{"compound": "non-crystalline In-Zn oxide of metal composition In:Zn = 1:2", "system": "O atom (bonded to 4 Zn; 2.99 Å from the defect) at an O vacancy with one H 2.5 Å away (charge -1; as H on metal; the missing O was bonded to 1 In and 3 Zn; the metals nearest to the vacant site are In at 1.6 Å, Zn at 1.8 Å, Zn at 1.8 Å, Zn at 2.1 Å and In at 3.4 Å)", "method": "r2SCAN", "remark": "such values missed their lab check; a learned potential made the glass; it may ionize in a larger cell; metals trap two of the electrons, and in HSE06 such forms are almost never as stable as charge +1", "¹⁷O C_Q [MHz]": 1.53, "electric field gradient asymmetry parameter": 0.53}